Computed values

* LiMn$_{2}$O$_{2}$(PO$_{4}$)$_{2}$ (P1): r2SCAN+U N$_{v}$ at 300 K 4.7e+20 cm^-3, energy separation to the next valence band of the same spin 0.12 eV, ΔE to VB top of opposite spin 0.19 eV
* KV$_{5}$S$_{8}$ (Cm): r2SCAN N$_{v}$ at 300 K 5.6e+19 cm^-3, energy separation to the next valence band of the same spin 0.31 eV, ΔE to VB top of opposite spin 0.10 eV
* SrCa7Mn5Ti3O22 (P1): r2SCAN+U N$_{v}$ at 300 K 7.4e+19 cm^-3, energy separation to the next valence band of the same spin 0.06 eV, ΔE to VB top of opposite spin 0.26 eV
* KCaMnCl$_{5}$ (C2/c): r2SCAN+U+rVV10 N$_{v}$ at 300 K 5.3e+19 cm^-3, energy separation to the next valence band of the same spin 0.06 eV, ΔE to VB top of opposite spin 0.69 eV
* K$_{2}$NiCl$_{5}$ (I4mm): r2SCAN+U+rVV10 N$_{v}$ at 300 K 2.6e+20 cm^-3, energy separation to the next valence band of the same spin 0.00 eV, ΔE to VB top of opposite spin 0.13 eV
* Fr$_{2}$PuO$_{2}$Cl$_{4}$ (C2/m): r2SCAN+rVV10 N$_{v}$ at 300 K 1.1e+20 cm^-3, energy separation to the next valence band of the same spin 0.34 eV, ΔE to VB top of opposite spin 0.46 eV
* NiTi$_{2}$(PO$_{4}$)$_{3}$ (R$\bar{3}$c): r2SCAN+U N$_{v}$ at 300 K 3.9e+20 cm^-3, energy separation to the next valence band of the same spin 0.00 eV, ΔE to VB top of opposite spin 2.77 eV
* K$_{3}$GdCl$_{6}$ (R$\bar{3}$): r2SCAN+rVV10 N$_{v}$ at 300 K 1e+20 cm^-3, energy separation to the next valence band of the same spin 0.02 eV, ΔE to VB top of opposite spin 0.13 eV
* C$_{8}$H$_{18}$N$_{2}$NiO$_{6}$ (P2$_{1}$): r2SCAN+rVV10 N$_{v}$ at 300 K 4.3e+20 cm^-3, energy separation to the next valence band of the same spin 0.00 eV, ΔE to VB top of opposite spin 0.22 eV
* SrMn(SeO$_{4}$)$_{2}$ (R$\bar{3}$): r2SCAN+U N$_{v}$ at 300 K 5e+20 cm^-3, energy separation to the next valence band of the same spin 0.02 eV, ΔE to VB top of opposite spin 1.54 eV
* RbLiUCl5 (C2/c): r2SCAN+U N$_{v}$ at 300 K 9.2e+20 cm^-3, energy separation to the next valence band of the same spin 0.00 eV
* BaLaMnSnO$_{6}$ (Cm): r2SCAN+U N$_{v}$ at 300 K 1.9e+19 cm^-3, energy separation to the next valence band of the same spin 1.24 eV, ΔE to VB top of opposite spin 1.21 eV
* C-type vanadium(III) metaphosphate: r2SCAN+U N$_{v}$ at 300 K 3e+20 cm^-3, energy separation to the next valence band of the same spin 0.00 eV, ΔE to VB top of opposite spin 1.97 eV
* Cs₃Li₂UBr₉ (P3̄m1, no. 164): r2SCAN+U N$_{v}$ at 300 K 7.7e+19 cm^-3, energy separation to the next valence band of the same spin 0.05 eV, ΔE to VB top of opposite spin 0.16 eV
* Pu2Cl5 (C2/c): r2SCAN+rVV10 N$_{v}$ at 300 K 1.3e+21 cm^-3, energy separation to the next valence band of the same spin 0.00 eV
* Na$_{3}$CrPu$_{2}$Se$_{6}$ (C2/m): r2SCAN N$_{v}$ at 300 K 1.3e+19 cm^-3, energy separation to the next valence band of the same spin 0.17 eV, ΔE to VB top of opposite spin 1.26 eV